DFT results

formula	case	functional	remark	quadrupole coupling C_Q of ¹⁷O [MHz]
non-crystalline InGaZnO$_4$	O atom (bonded to 3 In; 2.66 Å from the defect) at an O vacancy holding one H (charge +1; as H on metal; the missing O was bonded to 3 In and 1 Ga; nearest metals Ga at 1.9 Å, In at 2.2 Å, In at 2.4 Å, In at 2.6 Å and Ga at 3.6 Å)	LAK on r2SCAN geometries	such values missed their lab check; a learned potential made the glass	4.64